Simulation summary

MgZn2SSe2 in I-4m2, P substituting for Se, 1 in 10 / hybrid DFT (HSE06) / computed largest energy gap near the Fermi level: 1.512 eV / computed HOMO-LUMO energy gap ΔEHL: 1.266 eV / net spin magnetization integrated over the cell: 1 Bohr magnetons / highest spin moment of any atom: 0.418 Bohr magnetons
Mg₂OS in Pmmn / DD-r2SCANH / computed largest energy gap near the Fermi level: 5.396 eV / computed HOMO-LUMO energy gap ΔEHL: 5.396 eV
Al3B2P3As2 in R3m, neutral Al vacancy (next to 4 P), 70-atom cell / hybrid DFT (HSE06) (remark: doubtful) / computed largest energy gap near the Fermi level: 1.072 eV / net spin magnetization integrated over the cell: 0.500 Bohr magnetons / highest spin moment of any atom: 0.087 Bohr magnetons
Mg₂Cd₂Zn₄AsTe₇ in Cm, far pair / GAM / computed largest energy gap near the Fermi level: 1.271 eV / computed HOMO-LUMO energy gap ΔEHL: 0.000 eV